First-principles data

LaRh2H4 (I41/a) / r²SCAN / net magnetic moment μ: 0.00 Bohr magnetons per atom